[SevenNet-0 (machine-learned potential)] CdHg2Zn2Te5 in R3m, (010) surface, 4.5 Å film: E_surf = 0.1 J m-2
[rVV10] BaO(10-10) in P63/mmc, hexagonal, 15.6 Å film (remark: doubtful: it includes the strain energy of another functional's geometry): E_surf = 0.6 J m-2
[DFT (PBEsol)] Zr2Ni2In in Cmmm, (110) surface, 11.3 Å film: E_surf = 2.1 J m-2
[HSEsol] Sr2MgSb2(010) in Cmc21, orthorhombic, 8.8 Å film (remark: doubtful: it includes the strain energy of another functional's geometry): E_surf = 0.6 J m-2
[HSE12+SOC] RbAuC2(110) in P4/mmm, tetragonal, 12.6 Å film (remark: doubtful: it includes the strain energy of another functional's geometry): E_surf = 0.1 J m-2
[r2SCAN meta-GGA] SrPtAl2 in R-3m, (11-20) surface, 10.8 Å film: E_surf = 1.2 J m-2
[r2SCAN+rVV10] SrNiF6 in R-3m, (11-20) surface, 7.1 Å film: E_surf = 0.4 J m-2
[HISS] Sr3In4Al2(010) in C2/m, monoclinic, 4.9 Å film (remark: doubtful: it includes the strain energy of another functional's geometry): E_surf = 0.7 J m-2
[DFT (PBEsol)] In2Ga2S3Se3 in C2, (100) surface, 19.0 Å film: E_surf = 0.3 J m-2
[MACE-MPA-0+D3(BJ) (machine-learned potential)] SrLaAsS(11-20) in R3m, rhombohedral, 6.5 Å film: E_surf = 1.2 J m-2
[TM] MgZrPdAg(110) in F-43m, cubic, 13.9 Å film (remark: doubtful: it includes the strain energy of another functional's geometry): E_surf = 1.6 J m-2
[HSE06 hybrid DFT] CsCuS(100) in Cmcm, orthorhombic, 10.5 Å film: E_surf = 0.2 J m-2